Calculated properties

With PBEsol+D3(BJ), we obtain for AlN in P-6m2 (remark: doubtful: it includes the strain energy of another functional's geometry) an energy of formation of -0.78 eV/atom. Measurements on AlN (wurtzite, P63mc) find a formation enthalpy of -318.4 kJ/mol (300 K).
Calculations on Ti4Co5Ni in P4/mmm with PBEsol yield an energy of formation of -0.32 eV/atom.
With PBE+U, we obtain for VRhO3 in R3c an energy of formation of -1.84 eV/atom.
With LDA, we obtain for cubic HfO2 in Fm-3m an energy of formation of -3.96 eV/atom. As measured, HfO2 (monoclinic, P21/c) has a formation enthalpy of -1113 kJ/mol (298 K).